Computed values

Formula & Symmetry & System & Theory & Remark & Result \\
\hline
KCaBr3 & Cmcm & - & GGA-PBEsol & without LO-TO splitting & top zone-centre optical mode 219 1/cm \\
Cd$_2$HfSnO$_6$ & R3 & (0001) biaxial strain, ε = +1.5% & HSE & - & theoretical E$_g$ (direct) 3.454 eV \\